With r2SCAN meta-GGA, we obtain for LaYCd2 intermetallic in Fm-3m a volume of 28 Å³/atom. With r2SCAN meta-GGA, we obtain for TaMoZn4 intermetallic in F-43m (in the ZrMoZn4 lattice) an electron-phonon coupling constant λ of 0.395 and an electrons' mean free path at 300 K of 5.051 nm. With HSE03+SOC, we obtain for InGa2BP4 in R3m a calculated smallest direct gap of 0.648 eV. Calculations on BaCuSn in P4/nmm (on the lattice of CaCuSn) with HSE06 hybrid DFT yield a calculated band gap of 0.0 eV.